When a single N-for-O substitution in a low-density model of amorphous InGaZnO4 at 4.75 g/cm³ (Fermi level at the conduction-band minimum, relative to ½N2 and ½O2) is calculated with HISS (remark: a learned potential made the glass; not checked against measurements, and a related check on crystals missed; a single hole may be bound too weakly), the standard deviation of the defect formation energy across sites (q = 0) is 0.25 eV.